| Compound | Symmetry | Method | Shear modulus μ [GPa] | E-modulus [GPa] | observed |
|---|---|---|---|---|---|
| MgPdTe | F4̄3m | DFT-r2SCAN | 24 | 66 | - |
| TaGaAs | I4/mmm | DFT-r2SCAN | 88 | 221 | - |
| Ni₂Ge | P6̄2m | DFT-r2SCAN | 59 | 160 | - |
| AgGa11O17 | Cmcm | DFT-r2SCAN | 44 | 119 | - |
| Sc3Hf2B4N3 | P63mc | DFT-PBEsol | 198 | 463 | - |
| Cs₂Sn₂W₃O₁₂ | P2₁3 | DFT-r2SCAN | 7 | 17 | - |
| Na₄Hf₃Ti₉N₁₆ | Pm | DFT-r2SCAN | 111 | 275 | - |
| Rh₃InBi₂ | P6/mmm | r2SCAN+rVV10 | 51 | 135 | - |
| powellite (CaMoO₄) | - | DFT-r2SCAN | 41 | 105 | shear modulus = 40 GPa (tetragonal, single crystal, 298 K, Hill average of single-crystal constants, adiabatic, ultrasonic pulse), Young's modulus = 103 GPa |
| TiTaCo₃Ga | P3m1 | DFT-r2SCAN | 107 | 271 | - |
| Co₃Ge | Fm3̄m | DFT-r2SCAN | 81 | 215 | - |
| NiTi₂O₅ | Cmcm | r2SCAN+U | 75 | 197 | - |
| RbAuO₂ | Cmcm | DFT-r2SCAN | 14 | 37 | - |
| Fe₄GaAl₃ | Cmmm | DFT-r2SCAN | 75 | 188 | - |
| ZrAs | R3m | DFT-PBEsol | 70 | 178 | - |
| Hf₂TaWC₄ | Pmmn | DFT-PBEsol | 193 | 480 | - |